Calculated properties

K2MnI3Cl3 (Fmm2) by hybrid DFT (HSE06) → V/N 34.1 Å³/atom
Pt4 S1 Se4 Te3 (Cm), neutral S_Pt center (next to 5 Se and 1 Te), cell size N_atoms = 24 by rVV10 (remark: doubtful: it relaxed to a cell whose proportions differ from the given one's by over 8%) → electronic DOS in a window of about ±0.4 eV centered on the Fermi energy 0.341 states/eV per atom
Ge1 Si5 Sn6 (Pm), Al_Sn center (site 3 of 6), 1/12 substitution by SCAN (remark: doubtful: it includes the strain energy of another functional's geometry) → substitutional energy 0.14 eV
La3Pt4Ge2Si2 (Immm) by DFT (PBEsol) → unit cell dimension a 4.134 Å, unit-cell edge length b 4.273 Å, unit cell dimension c 25.08 Å, density 10.48 g/cm3, average nearest-neighbor distance ⟨d_NN⟩ 2.638 Å, La–neighbour distance averaged over the 12 closest atoms 3.228 Å